Calculated properties

Crystal, Case, Functional, Result
one HCl molecule on free-standing graphene with a six-atom hole (one ring) whose 6 rim atoms each carry one H, at the transition state for passing through, r2SCAN+rVV10, highest harmonic normal-mode frequency of the guest with all host atoms fixed 2590 cm⁻¹; 2nd highest harmonic vibrational frequency of the guest (sheet fixed) 547 cm⁻¹; 3rd largest harmonic wavenumber from the guest-only partial Hessian (sheet fixed) 434 cm⁻¹; 4th highest harmonic vibrational frequency of the guest with the sheet fixed 285 cm⁻¹; 5th highest harmonic vibrational frequency of the guest with the sheet fixed 246 cm⁻¹; imag. freq. along the path (fixed sheet) 137 cm⁻¹
one nitrogen atom on free-standing single-layer hexagonal BN containing a single boron vacancy, in the landing configuration, r2SCAN+rVV10, highest harmonic normal-mode frequency of the guest with all host atoms fixed 828 cm⁻¹; 2nd highest harmonic vibrational frequency of the guest (sheet fixed) 827 cm⁻¹; 3rd largest harmonic wavenumber from the guest-only partial Hessian (sheet fixed) 604 cm⁻¹
one NH3 molecule on free-standing monolayer h-BN with a triangular nine-atom hole (six B and three N) whose 9 rim atoms each carry one H, at the transition state for passing through, r2SCAN+rVV10, 7th highest harmonic vibrational frequency of the guest with the sheet fixed 327 cm⁻¹; 8th highest harmonic vibrational frequency of the guest with the sheet fixed 209 cm⁻¹; 9th highest harmonic vibrational frequency of the guest with the sheet fixed 155 cm⁻¹; 10th highest harmonic vibrational frequency of the guest with the sheet fixed 126 cm⁻¹; imag. freq. along the path (fixed sheet) 133 cm⁻¹